Simulation summary

compound; space group; system; method; remark; e²qQ/h of ²⁷Al [MHz]; spin-up minus spin-down electron count in the atom's Voronoi cell [electrons]
wurtzite AlN; P63mc; C on N's site next to C on N's site, charge +1, spin 1/2, about Cs symmetry, nucleus: Al with 3 N at 1.87 to 1.90 Å and 1 C at 2.04 Å, 2.04 Å from the atom with the most spin, mean of 2 alike; PBEsol on HSE06 geometries; this charge is never the stable one; 6.89; 0.048
theta-Al2O3; -; hafnium–silicon complex (Hf_Al–Si_Al), charge -1, spin 1/2, on the Al site with 4 O at a mean 1.77 Å and the Al site with 6 O at a mean 1.93 Å, about Cs symmetry, nucleus: Al with 6 O at 1.78 to 1.98 Å, 3.08 Å from the atom with the most spin, mean of 2 alike; DD-PBE0 on HSE06 geometries; -; -5.87; 0.008